The O knock-on in HfO2 (m-phase (baddeleyite, a < b < c, β = 99°), PKA coordinated by 3 Hf, 192 atoms, T = 0 K, recoil along [0.56 1 0.7] at 55° to a bonded-neighbour direction, passing 0.8 Å from the O atom 2.7 Å downrange, one trajectory, E_PKA = 35.7 eV) was studied in r2SCAN molecular dynamics, where its excess potential energy over the defect-free crystal at t = 27.45 fs equals 19.48 eV, its excess potential energy over the defect-free crystal at t = 41.53 fs equals 21.21 eV, its excess potential energy over the defect-free crystal at t = 62.5 fs equals 23.78 eV, its excess potential energy over the defect-free crystal at t = 93.56 fs equals 24.69 eV, its excess potential energy over the defect-free crystal at t = 140.06 fs equals 20.01 eV and its excess potential energy over the defect-free crystal at t = 208.1 fs equals 18.83 eV.
Within r2SCAN molecular dynamics, the Al knock-on in AlAs (F-43m) (primary knock-on atom with 4 bonds to As, initial kinetic energy 9.95 eV, directed along [0.34 0.92 -1], 49° from head-on with a bonded neighbor, aimed 1.0 Å wide of the Al atom 3.9 Å ahead, one 144-atom simulation at 0 K) is found to have an excess potential energy over the defect-free crystal at t = 3.99 fs of 0.47 eV, an excess potential energy over the defect-free crystal at t = 5.35 fs of 0.80 eV, an excess potential energy over the defect-free crystal at t = 8.16 fs of 1.60 eV, an excess potential energy over the defect-free crystal at t = 11.12 fs of 2.41 eV, an excess potential energy over the defect-free crystal at t = 15.85 fs of 3.13 eV and an excess potential energy over the defect-free crystal at t = 24.27 fs of 3.51 eV.
Within r2SCAN molecular dynamics, the Ga knock-on in GaN (P6_3mc) (wurtzite lattice, 4 N nearest neighbours, simulation cell of 192 atoms at 0 K, initial velocity at roughly 3° to [0001] and 3° to the direction towards a bonded neighbour, along a line passing 0.1 Å from the N atom 1.9 Å in front, a single 42.8 eV recoil event) is found to have an excess potential energy over the defect-free crystal at t = 5.17 fs of 5.29 eV, an excess potential energy over the defect-free crystal at t = 8.34 fs of 10.57 eV, an excess potential energy over the defect-free crystal at t = 11.91 fs of 9.17 eV, an excess potential energy over the defect-free crystal at t = 17.6 fs of 16.49 eV, an excess potential energy over the defect-free crystal at t = 25.89 fs of 21.17 eV and an excess potential energy over the defect-free crystal at t = 38.15 fs of 20.33 eV.
Within PBEsol on r2SCAN geometries, the P knock-on in GaP (F-43m) (one simulation of a primary knock-on atom with 4 bonds to gallium, 0 K cell of 144 atoms, launched with 14.3 eV roughly 3° off [-1-1-1] and 3° from head-on toward a bonded neighbor, launch line passing 0.1 Å from the gallium atom 2.4 Å ahead) (remark: not checked against measurements; the pseudopotentials are a few % off in the closest collision) is found to have a max. PE over trajectory frames (perfect lattice taken as zero) of 10.41 eV.
Within HSE06 on r2SCAN geometries, the O knock-on in N2OSi2 (Si2N2O-type structure (a > b > c), 2 Si neighbours, 200 atoms, 0 K, knock-on launched ≈3° from one of its bond directions, towards that neighbour, 3° off the nearest bonded-neighbour direction, 84° to the c axis, 0.1 Å impact parameter with the Si atom 1.6 Å ahead, single 51.4 eV recoil) (remark: not checked against measurements; the pseudopotentials are a few % off in the closest collision) is found to have a max. PE over trajectory frames (perfect lattice taken as zero) of 41.50 eV.
Within RPBE on r2SCAN geometries, the N knock-on in BN (F-43m) (primary knock-on atom with 4 bonds to B, initial kinetic energy 29.7 eV, directed along [1 0.08 0.09], 55° from head-on with a bonded neighbor, aimed 0.5 Å wide of the N atom 3.6 Å ahead, one 184-atom simulation at 0 K) (remark: not checked against measurements) is found to have a max. PE over trajectory frames (perfect lattice taken as zero) of 25.24 eV.
Within r2SCAN, the W knock-on in Se2W (2H, 6-fold Se-coordinated PKA, 150 atoms, T = 0 K, r2SCAN+rVV10 lattice constants, PKA direction [-1 0.52 0.48 0.11] at 36° to a bond, impact parameter 0.9 Å on the W atom 3.2 Å ahead, one run, E_PKA = 51.4 eV) (remark: not checked against measurements) is found to have a max. PE over trajectory frames (perfect lattice taken as zero) of 38.66 eV.
The O knock-on in GaInO4Zn (layered, Ga/Zn-ordered structure, axes b < a < c, bonded to 3 In and 1 Zn, 182-atom cell at 0 K, kicked along [0.04 1 0.49], 31° from pointing at a bonded neighbour, on a line that passes 1.1 Å from the O atom 2.6 Å ahead, one trajectory after a recoil of 20.6 eV) was studied in r2SCAN molecular dynamics (remark: may be off, as a trajectory didn't conserve energy well), where its excess potential energy over the defect-free crystal at t = 28.57 fs equals 9.98 eV, its excess potential energy over the defect-free crystal at t = 42.39 fs equals 13.62 eV, its excess potential energy over the defect-free crystal at t = 64.94 fs equals 14.96 eV, its excess potential energy over the defect-free crystal at t = 94.82 fs equals 15.61 eV, its excess potential energy over the defect-free crystal at t = 139.4 fs equals 13.78 eV and its excess potential energy over the defect-free crystal at t = 210.13 fs equals 12.48 eV.